First-principles data

1. GeSiO₄ [Cmmm, orthorhombic], uniaxially strained by -1% along [100]: LDA strain-induced change in total energy 1.533 meV atom⁻¹, σ_uniaxial (tensile > 0) -5.466 GPa
2. MgCuZn [Imma, orthorhombic], uniaxially strained by +2% along [100]: GGA-PBEsol (remark: doubtful) strain-induced change in total energy 2.639 meV atom⁻¹
3. InGa₃As₂Sb₂ [Pm, monoclinic], -3% biaxial (001) strain at constant perpendicular cell length: GGA-PBEsol strain-induced change in total energy 22.60 meV atom⁻¹, avg. in-plane stress (+ = tension) -4.673 GPa
4. ZB GaAs, +2% biaxial (110) strain at constant perpendicular cell length: PBE+D3 strain-induced change in total energy 8.857 meV atom⁻¹, avg. in-plane stress (+ = tension) 2.776 GPa
5. BaSrZrSnO6 [F-43m], +2% biaxial strain in the (001) plane, other dimensions held: PET-MAD-S 1.6 (machine-learned potential) strain-induced change in total energy 13.08 meV atom⁻¹, avg. in-plane stress (+ = tension) 7.015 GPa
6. Ag2Cu3 [R-3m], +3.38% shear strain between [1-100] and [0001]: SevenNet-l3i5 (machine-learned potential) strain-induced change in total energy 1.268 meV atom⁻¹, shear stress component 0.809 GPa
7. Sn₂PtSSe₅, freestanding sheet, in-plane ε_xx = ε_yy = +3%: PET-MAD-S 1.6+D3(BJ) (machine-learned potential) strain-induced change in total energy 20.46 meV atom⁻¹, mean in-plane 2D stress (positive = tensile) 2.538 N/m
8. zinc-blende CdTe [F-43m], +3.6% uniaxial strain along [001]: PET-OMat-S+D3(BJ) (machine-learned potential) strain-induced change in total energy 2.780 meV atom⁻¹, σ_uniaxial (tensile > 0) 0.800 GPa
9. In₂GaAlO₆ [Cm, monoclinic], (001) biaxial strain, ε = +3%: LDA strain-induced change in total energy 14.11 meV atom⁻¹, avg. in-plane stress (+ = tension) 6.630 GPa
10. ZrTi₃O₈ [C2/m, monoclinic], (001) biaxial strain, ε = +1%: LDA strain-induced change in total energy 2.057 meV atom⁻¹, avg. in-plane stress (+ = tension) 3.194 GPa
11. MgGeN₂ [P3m1, trigonal], [11̄00]–[0001] shear strain: +2.25%: GGA-PBE strain-induced change in total energy 1.084 meV atom⁻¹, shear stress component 1.241 GPa
12. TaNb3P4 [C2], -1.5% uniaxial strain along [100]: LDA strain-induced change in total energy 4.338 meV atom⁻¹, σ_uniaxial (tensile > 0) -6.108 GPa